According to PBE0-D3(BJ)//ωB97X-D3(BJ), the gas-phase dissociation CrCp(CO)(NO) → CrCp(CO) + NO (remark: not checked against measurements) has a D_0 of 1.96 eV.
At the ωB97M-V//ωB97X-D3(BJ) level, the gas-phase dissociation Ga(NH2)(NHtBu)2 → Ga(NHtBu)2 + NH2 (remark: not checked against measurements) shows a D_0 of 3.79 eV.
At the ωB97M-V//ωB97X-D3(BJ) level, the gas-phase dissociation BCl2(iPr-amd) → BCl2 + iPr-amd (iPr-amd: N,N'-diisopropylacetamidinato) (remark: not checked against measurements) shows a D_0 of 5.50 eV.
According to ωB97M-V//ωB97X-D3(BJ), bond scission in a free SbH2(NiPr2) molecule to form SbH2 and NiPr2 (remark: not checked against measurements) has a D_0 of 1.96 eV.